We ran r2SCAN+SOC on Sr2YScPt4Zn2 (C222, no. 21) and found that its density of states within about 0.4 eV of the Fermi level is 0.504 states/eV per atom and its energy of mixing from SrScPt2Zn and SrYPt2Zn in the I-4m2 structure is 2.968 meV/atom.
When TaTiNb4Si4 (P4/m, no. 83) (ε_biax = -0.5% in the (001) plane) is calculated with rVV10, the calculated band gap is 0.00 eV.
When Sr2AgAuPSb (Cm) is calculated with BLYP (remark: doubtful: it includes the strain energy of another functional's geometry), the energy of formation is -0.83 eV/atom.
When WPdNi2 (I-4m2, no. 119) is calculated with r2SCAN+rVV10, the density of states within about 0.2 eV of the Fermi level is 0.596 states/eV per atom and the mean Fermi velocity is 3.631 10⁵ m/s.